Calculated properties

According to rev-vdW-DF2, the band of the Ru-C stretch of CH bonded to two C and Ru (mixed with the skeletal bend at Ru bonded to five C and two O; skeletal bend at CH bonded to two C and Ru; one mode per cell) at the reacting site after the step O-H* + Ru(EtCp)(dmpd) → O-Ru(EtCp)* + Hdmpd (dmpd = 2,4-dimethylpentadienyl) on α-cristobalite SiO2(101) surface with 4.9 single silanol groups per nm² (1.6 nm² cell) (remark: the product may have lower forms) has an average length of the stretching bonds of 2.126 Å. At the DFT-PBEsol level, the band of the Ge-H stretch of GeH bonded to three Si (one mode per cell) at the reacting site after the step GeH4(g) → GeH3* + H* (at neighbouring atoms of two dimers in one row (bare Ge and bare Ge)) on clean, 2×1-reconstructed (001) face of silicon (2.4 nm² cell) (remark: the product may have lower forms) shows an average length of the stretching bonds of 1.551 Å. At the rev-vdW-DF2 level, the band of the symmetric C-H stretch of CH3 bonded to C (3 modes per cell) at the reacting site after the step N-H* + Hf(NEtMe)4 → N-Hf(NEtMe)3* + HNEtMe on AlN(10-10) with 1 ML NH2 atop surface Al and 1 ML H atop surface N (one per site) (0.9 nm² cell) (remark: the product may have lower forms) shows an average length of the stretching bonds of 1.102 Å. At the r2SCAN+rVV10 level, the band of the N-H stretch of hydrogen-bonded NH bonded to two Si (2 modes per cell) at the reacting site after the step N-H* + SiMe2(NMe2)2 → N-SiMe2(NMe2)* + HNMe2 on β-Si3N4(0001) with 6.0 NH2 and 6.0 NH per nm² (1.5 nm² cell) (remark: the product may have lower forms) shows an average length of the stretching bonds of 1.024 Å, a longitudinal Cartesian force constant between the bonded atoms of 36.8 eV/Å² and a HB length (H...N) of 2.07 Å.